First-principles data

formula & space group & case & functional & remark & result \\
\hline
cubic Y2O3 & - & substitutional titanium impurity at the yttrium site, 8a site, CN = 6 (O), d_avg = 2.28 Å & HSE06 & a further charge may be stable; this method missed its lab check & highest stable charge 1 e \\
α-cristobalite SiO2(101) with 4.9 single silanols per nm² & - & surface O atom (bonded to Si, and to Zr of the adsorbate; 0.3 Å below the adsorbate-free surface's top heavy atom) beside the adsorbed product of the step O-ZrCl3* + H2O → O-ZrCl2(OH)* + HCl (earlier: ZrCl4 binds at O-H and loses Cl as HCl), coverage 0.61 per nm² & HSE06 ΔSCF on r²SCAN+rVV10 geometries & its lab check passed, but had no case like this; the product may have lower forms & core-level O 1s binding energy (from the vacuum level of the adsorbate-free surface, calibrated to one measured line) 536.95 eV; core-level O 1s binding-energy shift (relative to the substrate's own line) -1.00 eV \\
Pt single atom on freestanding 1H-MoS2 (monolayer) with a 21.8° tilt grain boundary of 5-7 dislocation cores and Mo-Mo bonds & - & - & r²SCAN+rVV10 & this method missed its lab check & binding energy (at its deepest site, against the free atom, positive if bound) 5.40 eV; energy relative to the free atom (at the transition state for passing through) -3.80 eV; energy relative to bulk Pt (at its deepest site) 0.71 eV; energy relative to bulk Pt (at the transition state for passing through) 2.31 eV; energy relative to an adatom on the pristine sheet (at its deepest site) -2.28 eV; energy relative to an adatom on the pristine sheet (at the transition state for passing through) -0.68 eV \\
gaseous TiCl4 & - & name: titanium tetrachloride & ωB97M-V//ωB97X-D3(BJ) & - & Ti 3d share of the extra electron's orbital in the relaxed anion 72 %; Cl 3p share of the extra electron's orbital in the relaxed anion 19 %; share of the extra electron's orbital in the relaxed anion that lies outside the free atoms' occupied shells 9 %; root-mean-square radius of the extra electron's orbital in the relaxed anion 1.3 Å \\
Ru & P63/mmc & Mo solute atom at the (0001) surface, substitutional Mo on a top-layer Ru site at the bottom of the B-type step (close-packed, triangular microfacet), one every 8.1 Å along the step, unreconstructed stepped (01-19) surface with alternating A/B steps and terraces averaging 10.5 Å wide & PBEsol & converged only to about 0.04 eV & change in the work function from the clean surface's -0.01 eV \\
HfO2 & P21/c & baddeleyite structure, axes a < b < c, β = 100°, in biaxial tension in (010), equal strains in the plane, free along its normal & RPBE & past the first instability in r2SCAN & mean in-plane true stress (at 5% biaxial strain) 10.3 GPa; mean in-plane true stress (at 6% biaxial strain) 10.1 GPa \\
InGaZnO4 in a low-density amorphous state at 5.53 g/cm³ & - & In atom (bonded to 5 O; 3.93 Å from the defect) at an O vacancy holding one H (charge -1; as H on metal; the missing O was bonded to 3 In and 1 Ga; nearest metals Zn at 1.4 Å, In at 1.8 Å, In at 2.3 Å, Ga at 3.0 Å and Ga at 3.5 Å) & LAK on r²SCAN geometries & such values missed their lab check, which had only other elements; a learned potential made the glass; metals trap two of the electrons, and in HSE06 such forms are almost never as stable as charge +1; includes a lasting rearrangement of the glass & quadrupole coupling C_Q of ¹¹⁵In 139 MHz \\
gas-phase ion-pair formation e⁻ + ZnMe2(NMe3) → ZnMe(NMe3)⁺ + CH3⁻ + e⁻ & - & - & r²SCAN-D4//ωB97X-D3(BJ) & not checked against measurements & thermochemical threshold energy at 0 K 7.83 eV \\
Ru3 cluster adsorbed on clean alpha-MoO3(010) & - & lowest-energy geometry found, no chemical reaction with the support & PBEsol & the same calculation in r2SCAN+rVV10 missed its lab check; may include a change of the surface itself; an atom lies within the surface & energy to detach one atom as an isolated adatom 0.93 eV \\
polar orthorhombic (Pca21) Hf0.5Zr0.5O2 with Sr on 3.12% of the cation sites and compensating vacancies on 1.56% of the O sites & - & ε_biax = +2%, (001) film, one Zr16Hf15SrO63 SQS, monodomain, axes: 1 long, 3 along P (P = 0 in fluorite) & PBEsol & not checked against measurements & piezoelectric constant e33 -2.01 C/m²; piezoelectric constant e31 -2.76 C/m²; piezoelectric constant e32 -1.99 C/m²; piezoelectric constant e15 -0.57 C/m²; piezoelectric constant e24 0.46 C/m² \\
GaN & - & substitutional erbium impurity at the gallium site, electrically neutral & r2SCAN & - & distance from Er to N (the 3 nearest N) 2.15 Å; stretching force constant between Er and N (the 3 nearest N) 11.7 eV/Å²; distance from Er to N (the 4th nearest N) 2.17 Å; stretching force constant between Er and N (the 4th nearest N) 10.3 eV/Å² \\
NiSi & Pnma & diffusion of interstitial platinum, lattice constants ordered as b < a < c & r2SCAN & - & Bader charge of Pt (in the lowest state) -1.33 e; magnetic moment of Pt (in the lowest state) 0.0 μB; relaxation volume (in the lowest state) 19.5 Å³; shortest Pt-Si distance (in the lowest state) 2.35 Å; shortest Pt-Ni distance (in the lowest state) 2.54 Å \\
a vacancy of Mo beside an adatom of H in free-standing monolayer 2H-MoSe2 & - & - & r²SCAN+rVV10 + spin-orbit coupling & such values missed their lab check & transition level above valence band (+1/0) -0.01 eV; transition level below conduction band (+1/0) 1.47 eV; transition level relative to the vacuum level (+1/0) -5.49 eV; transition level above valence band (0/-1) 0.83 eV; transition level below conduction band (0/-1) 0.63 eV; transition level relative to the vacuum level (0/-1) -4.65 eV \\
interstitial N at the coincidence interface of tetragonal MoSi2(110) with β-Si3N4(0001) & - & Γ = 1/0.53 atoms/nm², 3:1 interface supercell, twisted by 29.9°, Si3N4 lattice strained 3.1% and 2.8% & r2SCAN & this method missed its lab check; an idealized interface, with no sites tried inside the Si3N4; the fracture surfaces are metastable & Rice-Wang change in the work of separation per solute atom (negative if embrittling) (solute on the MoSi2 fracture surface) -0.69 eV; change in the work of separation per area (solute on the MoSi2 fracture surface) -0.21 J/m² \\
gaseous AlMe2(NH3) & - & name: amminedimethylaluminium & binary-encounter-Bethe (BEB) theory on Hartree-Fock orbitals with an ωB97M-V threshold & not checked against measurements & peak total electron-impact ionization cross section 13.3 Å²; electron energy at the peak of the ionization cross section 63 eV \\
Nb(CH3O)5 + SiH4 → Nb(CH3O)4(SiH3) + CH3OH (silylation, gas phase) & - & - & ωB97M-V//ωB97X-D3(BJ) & not checked against measurements & activation enthalpy at 298 K (from separated reactants, singlet path) 130.8 kJ/mol \\